Computed values

With rev-vdW-DF2, we obtain for the elementary step CH2NH2* → CH2* + NH2* on the Mo/N termination of β-Mo2N(001) (remark: the program warned about an electronic state) a C-N distance in the transition state (breaking bond) of 1.98 Å, a magnitude of the transition state's imaginary frequency (rigid slab) of 509 cm-1, a net Bader charge on the adsorbate in the transition state of -0.71 e and a zero-point correction to the forward barrier of -0.16 eV. Calculations on the surface reaction CNC_ads → CN_ads + C_ads over Ni(111) with rev-vdW-DF2 yield a C-N distance in the transition state (breaking bond) of 1.92 Å, a magnitude of the transition state's imaginary frequency (rigid slab) of 322 cm-1, a net Bader charge on the adsorbate in the transition state of -0.93 e and a zero-point correction to the forward barrier of -0.04 eV. With rev-vdW-DF2, we obtain for the reaction CH2NH2* → CH2* + NH2* on Al/Ni-terminated NiAl(110) a C-N distance in the transition state (breaking bond) of 2.31 Å, a magnitude of the transition state's imaginary frequency (rigid slab) of 372 cm-1, a net Bader charge on the adsorbate in the transition state of -1.08 e and a zero-point correction to the forward barrier of -0.16 eV. With rev-vdW-DF2, we obtain for the reaction CHNH2* → NH2* + CH* on Ru(10-15) a C-N distance in the transition state (breaking bond) of 1.96 Å, a magnitude of the transition state's imaginary frequency (rigid slab) of 439 cm-1, a net Bader charge on the adsorbate in the transition state of -0.54 e and a zero-point correction to the forward barrier of -0.12 eV.